DFT results

- Er3Pd7P4 (C2/m, #12): r²SCAN imaginary dielectric function ε_2 (interband only) at 0.5 eV 45, imaginary dielectric function ε_2 (interband only) at 0.75 eV 30, imaginary dielectric function ε_2 (interband only) at 1 eV 26, imaginary dielectric function ε_2 (interband only) at 1.25 eV 21, imaginary dielectric function ε_2 (interband only) at 1.5 eV 18, imaginary dielectric function ε_2 (interband only) at 2 eV 14
- Sr3Sc2Bi4 (C2/m, #12): r2SCAN+rVV10 m_e* along b 1.7 mₑ, m_e* (7° from c*) 2.7 mₑ, electron effective mass at 7° from the a axis 6.9 mₑ
- Sr2Zn5Al (Cmcm, #63): r²SCAN plasma frequency ω_p 3.57 eV, Fermi velocity v_F (rms) 4.39 ×10⁵ m/s, product of electrical resistivity ρ and carrier mean free path λ 18.3 ×10⁻¹⁶ Ω m², minimum plasma frequency 2.80 eV, maximum Drude plasma frequency 4.13 eV, resistivity–mean free path product along the best axis 14.0 ×10⁻¹⁶ Ω m²
- Cs3LaI6 (P42/m): r2SCAN+rVV10 m* of holes parallel to the (001) plane 9.7 mₑ, hole effective mass along the c axis 11 mₑ
- C20H34N2NiO10 (P-1, #2): r2SCAN+rVV10 splitting between the top valence band and the next same-spin band 0.69 eV, E_VBM − E_VBM(opposite spin) 0.54 eV
- C10H6Br4Cl2CuN2 (C2/c, #15): r2SCAN+rVV10 atomic volume 15.0 Å3/atom
- ScMg2Zr4 (Cmmm): r²SCAN density of states at the Fermi energy 0.83 per eV per atom
- C18H14F4I2N4 (C2/m, #12): r2SCAN+rVV10 hole effective mass along the c axis 2.3 mₑ, m_h* along b 5.0 mₑ
- VNi6Pd (P4/mmm, #123): r²SCAN V atomic magnetic moment μ(V) -0.44 Bohr magnetons, Pd atomic magnetic moment μ(Pd) 0.10 Bohr magnetons
- CsLi2Br2Cl (Cmcm): r2SCAN+rVV10 m*_DOS (electrons) 0.39 mₑ, N_c at 300 K 6.2e+18 per cm³, energy difference between the first and second conduction bands 0.50 eV, effective mass of a hole (m*_h) 3.6 mₑ, effective hole mass for density of states calculations 9.2 mₑ, effective density of states at the valence band edge at 300 K 7e+20 per cm³
- LaMnInSe3 (P2_1/m, #11): r2SCAN+rVV10 magnitude of C_Q(Mn) 23.5 MHz, highest ν_NQR(Mn) 6.82 MHz, electric field gradient V_zz at In 5.63 ×10²¹ V/m², EFG asymmetry parameter η at the In site 0.92, magnitude of C_Q(In) 105 MHz, highest ν_NQR(In) 16.2 MHz
- tetragonal strontium magnesium molybdate: r²SCAN magnitude of C_Q(Mg) 0.440 MHz, highest ν_NQR(Mg) 0.132 MHz, electric field gradient V_zz at Mo 1.00 ×10²¹ V/m², EFG asymmetry parameter η at the Mo site 0.00, magnitude of C_Q(Mo) 0.531 MHz, highest ν_NQR(Mo) 0.159 MHz